DFT-r2SCAN predicts that La4PdPSe2 (space group P2/m) has an electronic density of states near the Fermi level (within about 0.4 eV) of 0.675 states/eV per atom, a Hill-averaged shear modulus GH of 27.89 GPa, a Young's modulus E in the Hill approximation of 73.73 GPa, a Poisson's ratio (Hill) of 0.322, an aggregate compressional wave velocity VP of 4.128 km s⁻¹ and a shear sound speed (polycrystalline) of 2.116 km s⁻¹.